Simulation summary

YCo2BGe, slab cut parallel to the (100) plane, ca. 7 Å thick, in the ordered crystal's own setting, outermost Co sites occupied by Cu by HSE12 => density of states within about 0.2 eV of the Fermi level 0.254 states/eV per atom
AgInTe2 in I-42d by DFT-PBEsol => lattice constant a 6.475 Å, lattice constant c 12.62 Å [measured: a = 6.406 Å (chalcopyrite)]
CdZn2Se3 in P3m1, Al substituting for Zn (site 1 of 2), 1 in 8 by PET-OMat-S (machine-learned potential) => substitution energy 0.36 eV
Bi2Se3O10 in C2/c, monoclinic, As_Se (3-fold site), 1 out of 6 by hybrid DFT (HSE06) => computed widest gap near the Fermi level 2.435 eV, computed gap between filled and empty levels 2.150 eV, net spin moment of the cell 1 μB, largest spin moment on one atom 0.158 μB
FeIr3 in P4/mmm, Pb substituting for Ir (site 2 of 2), 1 in 24 by DFT-PBEsol => density of states within about 0.4 eV of the Fermi level 1.091 states/eV per atom, spin polarisation near the Fermi level 2.52 %, largest spin moment on one atom 2.438 μB
(010)-oriented KNa2P surface in Pmmn, orthorhombic, d_slab = 16.0 Å by DFT-PBEsol => ionization potential 2.64 eV
Ba2CaAu in R3m, rhombohedral, O_i (q = 0), 28 atoms per supercell, pure elements as reference by MACE-MPA-0 (machine-learned potential) => defect formation energy -5.43 eV
chalcopyrite CuGaS2 in I-42d, Na substituting for Ga, 1 in 8 by DFT (r2SCAN) => substitution energy 1.06 eV